* OH-covered amorphous SiO2 (4.1 nm⁻²), etch step (*O)3Si(OH) + H2O(g) + H2O(g) → (*O)2Si(OH)2 + *OH + H2O(g) (H2O breaking the Si-O back bond, with a second H2O as the proton's relay), four-coordinate silicon site, initial bond distances to oxygen 1.59, 1.61, 1.64 and 1.65 Å, 1.45 nm² cell: ωB97M-V//r2SCAN+rVV10 (remark: not checked against measurements; a better way to the gas may need less; one patch of a glass that a learned potential made; one site of one small amorphous model; the surface is metastable, as it has a lower form) E_des of the gaseous product 0.69 eV
* silicon (100)-(2×1) with a single hydrogen on each dimer atom, etch step (*Si)2(*SiH)SiF + HF(g) → (*Si)2SiF2 + *SiH2 (HF breaking the Si-Si dimer bond; biaxially strained by -2%), simulation cell with a 1.14 nm² cross-section parallel to the surface: transition-state theory on ωB97M-V//r2SCAN+rVV10 (remark: r2SCAN+rVV10 missed its lab check on barriers) log10 of the pseudo-first-order rate constant in s⁻¹ per free site, from the gas at 1 Torr and 25 °C -17.3, log10 of the pseudo-first-order rate constant in s⁻¹ per free site, from the gas at 1 Torr and 250 °C -8.5, log10 of the pseudo-first-order rate constant in s⁻¹ per free site, from the gas at 1 Torr and 600 °C -3.7, log10(k/s⁻¹) from the adsorbed state at 25 °C -13.2, log10(k/s⁻¹) from the adsorbed state at 250 °C -2.2, log10(k/s⁻¹) from the adsorbed state at 600 °C 3.7
* two-atom system of uncharged Mo and Hg in free space, lowest state found, head-on (180° c.m. scattering), c.m. energies: scalar-relativistic MP2 (remark: not checked against measurements) closest-approach distance at 1 eV 2.303 Å, closest-approach distance at 3 eV 2.104 Å, closest-approach distance at 10 eV 1.830 Å, closest-approach distance at 30 eV 1.542 Å, closest-approach distance at 100 eV 1.231 Å, closest-approach distance at 300 eV 0.980 Å
* first transition state in the aqueous cleavage of the Si-O bond of Si(OH)-O at a corner of the prism Si6O9, on the edge between its two triangles, whose other corners bear H (a cluster model of SiO2) by F⁻, 3 further explicit waters, etchant at 1 mol/L, associative path; at this point: Si-F forms: ωB97M-V/SMD//B3LYP-D4 Wiberg bond order between the central Si and the leaving O 0.68, intrinsic atomic orbital (IAO) charge on the Si center 1.91 e, IAO charge on the leaving O -1.00 e, Wiberg bond order of the Si–F bond being formed 0.17
* a-InGaZnO4 (cooling rate 3 K/ps), O atom (bonded to 3 In and 1 Zn; 3.46 Å from the defect) at an O vacancy (charge 0; the missing O was bonded to 1 In, 1 Ga and 2 Zn; nearest metals Ga at 1.6 Å, Zn at 1.9 Å, Zn at 2.5 Å, In at 2.5 Å and Ga at 3.5 Å): HSE06 on r2SCAN geometries (remark: such values missed their lab check; a learned potential made the glass; the sign means little, as η is near 1) ¹⁷O quadrupole coupling constant (C_Q) 2.34 MHz
* gaseous WMe4, name: tetramethyltungsten: binary-encounter-Bethe (BEB) theory on Hartree-Fock orbitals with an ωB97M-V threshold (remark: not checked against measurements; Hartree-Fock's electronic state may differ from DFT's) maximum of the total ionization cross section σ_ion(E) for electron collisions 18.3 Å², electron kinetic energy at the ionisation cross-section peak (E_peak) 70 eV
* beta-Ga2O3 (space group #12), F_O-C_O associate, most stable geometry for each charge state: HSE06 (remark: its two charges lie on unlike sites or axes; not checked against measurements) (+/-) level relative to the valence band maximum 3.14 eV, pressure dependence of the (+1/-1) level above EV, d(ET − EV)/dP 15 meV/GPa, d(EC − ET)/dp, +1/-1 level 31 meV/GPa
* alpha-Al2O3 (space group #167), Si_Al defect, q = -1: PBEsol (partly with r2SCAN force constants) + T-matrix (remark: not checked against measurements; the defect's scattering is probably a little low; a weak resonance can come from the cell's size; rough, as a distortion around the defect is nearly unstable) resonant frequency of phonon–defect scattering 2.3 THz
* single Mo adatom at a close-packed step on Mo(110) with Mg in every other edge site: r2SCAN+rVV10 (remark: the adatom is metastable, as it's lower once it enters or rearranges the surface; the slab's magnetism may be an artefact; the added element's arrangement is assumed) E_step − E_terrace (adatom at the lower step edge) -0.717 eV
* AlN(10-10) surface passivated with one fluorine atom on every top-layer aluminum and one hydrogen atom on every top-layer nitrogen, etch step *AlF + *NH + HCl(g) → *AlF-Cl + *NH-H (HCl splitting its H-Cl bond over AlF and NH), computational cell spanning 0.93 nm² in the surface plane: r2SCAN+rVV10 (remark: so low a frequency is only rough) lower bound on the imaginary frequency of the transition state 169 1/cm
* α-Si3N4, O_i defect: HSE06 (remark: a lower state may be missing; the host's gap may be too narrow; this method missed its lab check) (+/0) level relative to the valence band maximum 0.90 eV, (+/0) level's depth below the conduction band minimum 5.23 eV, (0/2-) level relative to the valence band maximum 2.57 eV, (0/2-) level's depth below the conduction band minimum 3.56 eV
* HfF4 (100) with one HfF4 unit added, reaction Hf(acac)3* + F* + Sn(acac)2(g) → Hf(acac)4* + SnF(acac)(g) at the added Hf atom (originally bonded to 6 F), simulation cell with a 1.52 nm² cross-section parallel to the surface: rev-vdW-DF2//r2SCAN+rVV10 (remark: not checked against measurements; a state may be metastable; crowded by its periodic images) ligand-uptake reaction energy 0.42 eV
* Ru(0001) (clean surface), surface Ru atom (bonded to H and 9 Ru; level with the adsorbate-free surface's top heavy atom) beside intact adsorbed SiHMe3, adsorption density 0.99 nm⁻²: PBEsol ΔSCF on r2SCAN+rVV10 geometries (remark: its lab check passed, but had no case like this; at best metastable, as a reacted form is lower) Ru 3d5/2 binding energy (referenced to the Fermi level, calibrated to one measured line) 279.72 eV, Ru 3d5/2 chemical shift referenced to the substrate's own Ru 3d5/2 line -0.27 eV
* supported Co_3 cluster on the θ-TaN(0001) surface with a complete NH layer in the next N positions, unreacted with the surface: RPBE (remark: the same calculation in r2SCAN+rVV10 missed its lab check; an idealized termination) energy of the heaped or upright form less the flat-lying form 1.28 eV
* an O vacancy holding one H in amorphous In-Zn oxide (In:Zn = 1:3), mean over 4 sites with 2 In + 2 Zn around the site: HSE06 (remark: a learned potential made the glass; not checked against measurements; in r2SCAN it would probably ionise first at some sites) lowest activation energy for one-step transfer of H from metal to oxygen forming OH, charge +1 1.23 eV
* In-Ga-Zn oxide (amorphous, 1:3:6 metal atomic ratio), Zn atom (bonded to 4 O at 1.92 to 2.12 Å), defect-free quenched configuration #3: HSE06 on r2SCAN geometries (remark: such values missed their lab check; a learned potential made the glass) QCC C_Q for Zn-67 28.1 MHz
* breaking of the germanium–germanium bond in GeH(GeH3)(SiH3)-GeH3 (a molecular model of SiGe) by the F⁻ ion in water, explicit solvation by 3 extra waters, 1 molar etchant, direct channel, not via an adduct: LC-ωPBE-D3(BJ)/SMD//B3LYP-D4 (remark: this method missed its lab check; ωB97M-V's barriers for Ge and SiGe are far above those from measured etch rates) overall free-energy barrier ΔG‡ (25 °C, largest climb from the reactants or any earlier minimum) 178.3 kJ/mol, lg(k/s⁻¹) per bond from Eyring theory at 25 °C and c(etchant) = 1 mol/L -18.4
* missing O atom with N added, near the boundary of amorphous Al2O3 on amorphous InGa3Zn2O8, depth in a-InGa3Zn2O8 = 0.3 Å, relative to interface 1: r2SCAN (remark: one site in one model; includes a wider rearrangement of the stack; a lower structure may be missing; a nearby site is lower; a lower state of another sort isn't counted; not checked against measurements) Eb(N) at EF = midgap of a-InGa3Zn2O8 (vs. free N atom, Eb > 0 means bound) 2.67 eV
* zb-GaN:Mg,Si with Mg on 4.17% and Si on 4.17% of cation sites, cell and ions relaxed to zero stress, single Ga44Mg2Si2N48 SQS cell: PBEsol (remark: not checked against measurements) lattice constant a 4.492 Å
* the gas-phase reaction MgCp(nPr) → MgCp + nPr: ωB97M(2)//PBE0-D3(BJ) (remark: not checked against measurements) DH_298 (bond dissociation enthalpy) 242.2 kJ/mol
* amorphous HfO2 with 6.7 OH per nm², reaction O-[C4H12NSi]* + HfCp(NMe2)3 → O-Hf(C5H5)(NMe2)2* + [C4H12NSi]NMe2 (HfCp(NMe2)3 = (cyclopentadienyl)tris(dimethylamido)hafnium) at a full inhibitor layer of bis(dimethylamino)dimethylsilane (bound by SiMe2(NMe2)2 + H* → SiC4H12N* + C2H7N; 1.7 per nm²), 1.19 nm² cell: rev-vdW-DF2//r2SCAN+rVV10 (remark: not checked against measurements; a higher saddle may lie on the way; an unconfirmed saddle; one patch of a glass that a learned potential made; other bonds change too) saddle-point energy relative to the isolated reactants 1.46 eV, activation energy Ea referenced to the adsorbed state 2.07 eV
* In-Ga-Zn oxide (amorphous, 3:1:1 metal atomic ratio), O atom (of a hydroxyl; neighbours Zn at 1.99 Å (which has 4 O), In at 2.13 Å (5 O), Zn at 2.41 Å (5 O); H at 1.000 Å; 1.0 Å from the defect) at interstitial H (charge +1; as a hydroxyl; nearest metals Zn at 2.4 Å, Zn at 2.4 Å, In at 2.6 Å, Zn at 2.8 Å and Zn at 2.9 Å), 1 eV line broadening, absolute energy scale set by the measured peak of ZnO: LAK with a full core hole on r2SCAN geometries (remark: such values missed their lab check; a learned potential made the glass) oxygen K-edge XAS onset (0.25 Mb cross-section threshold) 532.97 eV, centroid energy of the O K-edge absorption spectrum between 528 and 548 eV 539.56 eV, 1st peak energy in O K-XANES (of 3 peaks) 535.8 eV, O K-edge XAS peak position (peak 2 of 3) 538.6 eV, position of the 3rd of 3 oxygen K-edge X-ray absorption peaks 540.3 eV
* two-atom system of uncharged Ge and Rb in free space, spin-polarized (unrestricted), lowest state found: scalar-relativistic CCSD(T) (remark: unlike r2SCAN's) number of unpaired electrons (nα − nβ) at r = 0.5 Å 1, number of unpaired electrons (nα − nβ) at r = 0.7 Å 1, number of unpaired electrons (nα − nβ) at r = 2.2 Å 1
* bare (100)-oriented TiN surface, ordered monolayer of the thiol C8H18S (R-SH → RS* + ½ H2, R = octyl): rev-vdW-DF2 (remark: this kind of calculation missed its lab check) molecular areal density of lowest energy per molecule (candidates 3.2, 3.74 and 4.48) 4.48 molecules/nm²
* W (space group #229), [1-10] step on the (110) surface, non-reconstructed, one atomic layer in height: PBEsol (remark: not checked against measurements; not resolved from the numerical error) step-step repulsion strength A (energy per length A/w² at step spacing w) -129 meV Å
* the fifth transition state in the aqueous cleavage of the Si-N bond of Si(NH2)2(OH)-NHSiH3 (a cluster model of silicon nitride) by acid hydrolysis with H3O⁺, 3 further explicit waters, etchant at 1 mol/L, associative path; at this point: Si-N breaks: B3LYP-D4/C-PCM length of the Si–N bond to the leaving group 2.627 Å, absolute value of the imaginary frequency 105 1/cm
* In-Ga-Zn oxide (amorphous, 5:1:3 metal atomic ratio), O atom (bonded to 2 In and 1 Ga; 1.72 Å from the defect) at interstitial H (charge -1; as a hydroxyl; nearest metals Zn at 2.4 Å, In at 2.5 Å, In at 2.6 Å, In at 2.9 Å and In at 3.1 Å): r2SCAN (remark: not checked against measurements; a learned potential made the glass; it may ionize in a larger cell; metals trap two of the electrons, and in HSE06 such forms are almost never as stable as charge +1; includes a lasting rearrangement of the glass; without the cell's charged background, about 0.2 eV higher per unit of positive charge; with the core hole its sign may differ) initial-state O 1s core-level shift (CLS) from the mean O binding energy in the defect-free film 0.31 eV, initial-state contribution to the O 1s binding energy shift, referenced to the same atom with no defect present 0.47 eV
* H3PO4-assisted water attack on BF2–OSi(OH)3 with B–O bond rupture in the aqueous phase (molecular model of borosilicate glass), 3 additional explicit H₂O, etchant at 1 mol L⁻¹, associative reaction path: B3LYP-D4/C-PCM (remark: this method missed its lab check) ΔG(lower → upper point) at T = 25 °C using the barrier-determining pair from ωB97M-V 44.0 kJ/mol
* the gas-phase dissociative ionization e⁻ + PtMe2 → PtMe + CH3⁺ + 2 e⁻: r2SCAN-D4//ωB97X-D3(BJ) (remark: not checked against measurements; includes a large, rough spin-orbit shift) thermodynamic threshold energy at 0 K 12.96 eV
* aluminum-doped tetragonal HfO2 (P42/nmc), 6.25% of cation sites, with O vacancies on 1.56% (compensating) plus 3.12% (uncompensated) of O sites, cell and ions relaxed to zero stress, single Hf30Al2O61 SQS cell: PBEsol (remark: not checked against measurements; the tetragonal cell is distorted, and is tetragonal only on average) mean optical dielectric constant 5.39
* reaction Ni(tmeda)Cl2(g) + 5/2 SiH4(g) → NiSi2(s) + tmeda(g) + 1/2 SiCl4(g) + 5 H2(g), tmeda: tetramethylethylenediamine: ωB97M-V with measured sublimation enthalpies and rev-vdW-DF2's formation energy of the solid (remark: this method missed its lab check) enthalpy of reaction at 298 K -1.80 eV
* the reaction SiClF* → SiCl* + F* on Si-terminated PtSi(011) (axes b < a < c): harmonic transition-state theory on rev-vdW-DF2 (remark: this method missed its lab check on barriers) log10(kf/s⁻¹) at 200 °C 6.0, log10(kf/s⁻¹) at 300 °C 7.1, log10(kf/s⁻¹) at 400 °C 7.9, log10 of the reverse rate coefficient in s⁻¹ per surface site at 300 °C, for unit coverages of the reacting species 3.6